DFT results

1. triclinic Pb$_{16}$PtZr$_{16}$O$_{47}$ (011) (P1): DFT-r2SCAN (remark: perhaps lowered by a distortion) surface energy γ 0.8 J/m2
2. Ga2Ti5O3 (P3m1): DFT-r2SCAN crystallographic density D$_{x}$ 5.40 g cm⁻³, crystal binding energy relative to isolated atoms 5.41 eV/atom, density of states at the Fermi level 0.289 per eV per atom